Calculated properties

Crystal & Space group & Case & Theory & Result \\
\hline
Sn$_3$SSe$_5$ & - & 2D sheet, biaxial strain ε$_∥$ = +1% & HSE03 & calculated energy band gap 1.37 eV \\
MgSe & P6$_3$mc, hexagonal & applied [11-20]–[1-100] shear of +1.2% & SCAN & conduction-band effective mass 0.21 m_e \\